Crystal  Symmetry  Case  Functional  Result
intermetallic Mo4Pt3Ag  Cmm2  neutral N at an interstitial site, 32-atom cell, from the pure elements  MACE-MPA-0 (machine-learned potential)  energy of formation -0.2 eV
magnesium platinum silicide Mg4PtSi2  R-3m  (11-20) face, 8.8 Å film  HISS  average DOS within approximately ±0.2 eV of the Fermi level 0.362 states/eV per atom